We ran DFT (r2SCAN) on InPb2Yb2 [P4/mbm] and found that its ΔHf is -0.50 eV per atom. When beta-SrBr2 [Fm-3m] is calculated with hybrid DFT (HSE06), the calculated band gap Eg is 5.32 eV. We ran a calculation of effective masses (r2SCAN on HSE06's structure, without spin-orbit coupling) on Cd2O6SbSc [R3] and found that its ⟨mh*⟩ is 2.61 m_e, its DOS effective mass of electrons mde is 0.31 m_e, its electron effective mass in the lightest direction is 0.31 m_e, its m*e along the heaviest axis is 0.34 m_e, its energy separation to the next conduction band at the CBM is 2.61 eV and its hole DOS mass is 4.08 m_e. When alpha-zirconium nitride chloride is calculated with HSE06+D3, the ΔHf is -2.00 eV per atom.